{"compound": "Ge2SeS glass", "method": "r2SCAN+rVV10", "remark": "a learned potential made the glass", "specific mass [g/cm3]": 4.23}
{"compound": "amorphous As9S85Se6", "method": "r2SCAN+rVV10", "remark": "a learned potential made the glass", "gravimetric density [g/cm3]": 2.349, "Young's modulus E [GPa]": 10.286, "mean coordination": 2.080, "average bond distance [Å]": 2.131, "energy of formation from the elements [eV per atom]": 0.064}